First-principles data

Within r2SCAN + defect scattering theory, Mo-site Sn in molybdenum disilicide [I4/mmm] (remark: not checked against measurements; only the initial slope, as a whole at.% may add far less; may not be converged with the cell's size) is found to have an isotropic average of the dilute-limit defect resistivity per at.% of 339 μΩ cm per at.%, a dρ_0,a/dc (c → 0) of 445 μΩ cm per at.% and a residual resistivity increase per at.% of defects along [001], dilute limit of 127 μΩ cm per at.%.
Within LAK with a full core hole on r2SCAN geometries, an O atom (neighbours Zn at 2.03 Å (which has 4 O), Zn at 2.03 Å (4 O), In at 2.13 Å (6 O), In at 2.25 Å (6 O)) in a-In–Ga–Zn–O with cation ratio In:Ga:Zn = 2:1:1 (defect-free, quenched sample 4, 1 eV broadening, energy scale calibrated to ZnO's measured peak) (remark: not checked against measurements; a learned potential made the glass) is found to have a cross section at the 1st of 4 maxima in the O K-edge NEXAFS spectrum of 0.91 Mb, an O K-edge XAS peak cross-section (peak 2 of 4) of 0.92 Mb, a σ$_{abs}$ at the 3rd of 4 O K-edge peaks of 0.93 Mb and a maximum cross-section of the 4th of 4 peaks in the O K-edge absorption spectrum of 0.36 Mb.
Tricarbonyl(2,3-dimethylbutadiene)ruthenium adsorbed on a full inhibitor layer of acetic acid (bound by AcOH + NH2* → C2H3O2* + NH3; 4.3 per nm²) on amorphous Si$_3$N$_4$, surface groups: 4.3 NH$_2$/nm² + 4.3 NH/nm² (1.16 nm² cell, gas at 10 Pa) was studied in transition-state theory on HSE06-D3(BJ)//r2SCAN+rVV10 (remark: not checked against measurements; one patch of a glass that a learned potential made; the slab has a lower form; with estimated vibrations), where its base-10 logarithm of the equilibrium fractional coverage of the intact adsorbate at 250 °C, without reactions equals -8.6.
The initial uptake of pentakis(dimethylamido)tantalum after the inhibitor (dimethylamino)trimethylsilane (100 Pa; a layer with a one-molecule gap in each cell wherever it stays, which leaves SiOCH with none) on W(110) (bare) versus SiOCH, represented by methylated amorphous SiO$_2$ with 2.8 Si–CH$_3$ and 1.4 OH per nm² (precursor at 10 Pa) was studied in transition-state theory on optB88-vdW//r2SCAN+rVV10 (no better than guessing on published processes) (remark: r2SCAN+rVV10 missed its lab check on sticking probabilities; first steps on ideal surfaces, not a film's selectivity; one patch of a glass that a learned potential made; the limits are for a further step that takes 1 s or no time; the slab may have a lower form; this approach missed its lab check on selectivity; uptake on W(110) is rough), where its lower bound on the base-10 logarithm of the uptake rate on W(110) relative to SiOCH at 150 °C equals -8.2, its lower bound on the base-10 logarithm of the uptake rate on W(110) relative to SiOCH at 250 °C equals -10.9, its lower bound on the base-10 logarithm of the uptake rate on W(110) relative to SiOCH at 350 °C equals -12.6, its upper limit of log10(R_W(110)/R_SiOCH) for uptake at 150 °C equals 0.0, its upper limit of log10(R_W(110)/R_SiOCH) for uptake at 250 °C equals -5.9 and its upper limit of log10(R_W(110)/R_SiOCH) for uptake at 350 °C equals -6.6.
An O atom (bonded to 1 In, 1 Ga and 2 Zn; 2.86 Å from the defect) at an O vacancy (charge 0; the missing O was bonded to 1 In and 2 Ga; nearest metals Ga at 1.9 Å, In at 2.2 Å, Ga at 3.0 Å, In at 3.0 Å and Zn at 3.5 Å) in glassy InGaZnO$_4$ was studied in HSE06 on r2SCAN geometries (remark: such values missed their lab check; a learned potential made the glass; includes a lasting rearrangement of the glass), where its NQCC C_Q for ¹⁷O equals -3.49 MHz.
Within ωB97M(2)//PBE0-D3(BJ), the gas-phase reaction Bi(CF3)3 → Bi(CF3)2 + CF3 (remark: not checked against measurements) is found to have a bond dissociation enthalpy at 298 K of 199.4 kJ/mol.
Within PBEsol ΔSCF on r2SCAN+rVV10 geometries, a Cl atom (in Cl3Hf; bonded to Hf, and to Zr of the surface; Cl-Hf 2.49 Å, Cl-surface Zr 2.81 Å) of the adsorbed product of the step HfCl4 → HfCl3* + Cl* on clean m-ZrO$_2$($\bar{1}$11) (coverage 0.75 per nm²) (remark: its lab check passed, but had no case like this; the product may have lower forms) is found to have a Cl 2p3/2 BE (vs. E$_{vac}$ of the adsorbate-free surface, one-point calibration to experiment) of 204.21 eV.
An H atom (neighbours Zn at 1.79 Å (which has 5 O); nearest O at 2.39 and 2.60 Å) with the most spin in its sphere at interstitial H (charge 0; as H on metal; nearest metals Zn at 1.8 Å, Ga at 2.8 Å, Zn at 2.9 Å, Zn at 3.0 Å and Zn at 3.2 Å) in a-In–Ga–Zn–O with cation ratio In:Ga:Zn = 1:3:6 was studied in LAK on r2SCAN geometries (remark: a learned potential made the glass; the structure isn't a minimum in HSE06; this form is never the stable one in HSE06), where its isotropic ¹H HFCC equals 1140 MHz, its smallest-magnitude principal value of the ¹H hyperfine tensor equals 1138 MHz, its middle eigenvalue of the ¹H hyperfine matrix (ordered by magnitude) equals 1140 MHz and its principal ¹H hyperfine coupling constant of greatest magnitude equals 1142 MHz.
Within transition-state theory on ωB97M-V//r2SCAN+rVV10, the reaction Hf(NMe2)4 → HfC8H24N4(H)* (in which the surface's O-H bond parts, with what it took from the surface in brackets; Hf(NMe2)4 = tetrakis(dimethylamido)hafnium) at a full inhibitor layer of bis(dimethylamino)dimethylsilane (bound by SiMe2(NMe2)2 + H* → SiC4H12N* + C2H7N; 1.7 per nm²), less one molecule per cell, on OH-terminated amorphous HfO$_2$ (6.7 OH nm⁻²) (1.19 nm² cell, gas at 10 Pa) (remark: not checked against measurements; one patch of a glass that a learned potential made; other bonds change too; the product can fall back, so it assumes a further step that takes 1 s; with estimated vibrations) is found to have a base-10 logarithm of the per-site net rate in s⁻¹ at 150 °C, assuming no competing reactions of 4.1, a base-10 logarithm of the per-site net rate in s⁻¹ at 250 °C, assuming no competing reactions of 4.1 and a base-10 logarithm of the per-site net rate in s⁻¹ at 350 °C, assuming no competing reactions of 4.0.
Within scalar-relativistic LDA, an isolated pair of neutral Nb and La atoms (lowest electronic state found, head-on collision, by centre-of-mass energy) (remark: not checked against measurements) is found to have a distance of closest approach r$_0$ at E = 1 eV of 1.786 angstrom, a distance of closest approach r$_0$ at E = 3 eV of 1.738 angstrom, a distance of closest approach r$_0$ at E = 10 eV of 1.628 angstrom, a distance of closest approach r$_0$ at E = 30 eV of 1.457 angstrom, a distance of closest approach r$_0$ at E = 100 eV of 1.211 angstrom and a distance of closest approach r$_0$ at E = 300 eV of 0.962 angstrom.
Within optB88-vdW//rev-vdW-DF2, the reaction CHCCH* → CHC* + CH* on Si-terminated TaSi2(10-12) (remark: the same calculation in rev-vdW-DF2 missed its lab check; the surface itself rearranges) is found to have an E$_{TS}$ − E$_{IS}$, with the adsorbed reactant as initial state of 1.18 eV.
Within GGA-PBEsol, As in an interstitial position in monoclinic gallium oxide (in the lowest form on its migration path) (remark: a rival form or path lies close; not checked against measurements) is found to have a lowest principal elastic dipole moment at charge +3 and E$_F$ = E$_v$ (positive sign: defect expands the lattice) of 19.7 eV, a second-largest principal value of the elastic dipole tensor P$_{ij}$ at q = +3 with the Fermi level at the valence band edge (positive sign for expansion) of 21.4 eV and an elastic dipole tensor, max. principal value (q = +3, E$_F$ at VBM, > 0 for expansion) of 23.0 eV.